Formula, Space group, System, Method, Remark, Result
monoclinic Cd₃ZnS₃Te, Pm, +0.5% biaxial strain in the (010) plane, Stillinger-Weber (force field), without LO-TO splitting, top zone-centre optical mode 424 cm⁻¹
Pd5SiP, P4/mmm, -, HSE12, -, mean atomic volume 14.4 Å³ per atom
tetragonal AgBiOTe, P4/nmm, -, SevenNet-l3i5 (machine-learned potential), -, formation energy per atom -0.59 eV per atom
tetragonal ordered Ta₂Al₀.₅Ga₀.₅, I422, -, PET-MAD-S 1.6 (machine-learned potential), -, formation energy per atom -0.26 eV per atom
rhombohedral GaAlB₃N₅, R3m, at 10 GPa, r²SCAN, -, mean atomic volume 7.6 Å³ per atom
rhombohedral KYIn₂Cl₆, R3, -, GGA-PBEsol, doubtful: two programs disagree under PBEsol, electron effective mass m* 1.73 m_e
trigonal Hf₂PtS₄Se₂, P3m1, -, rVV10, -, harmonic mean of the directional hole effective masses 1.491 m_e
NaYIn2Cl6, R3, -, GGA-PBEsol, -, calculated band-gap energy 3.56 eV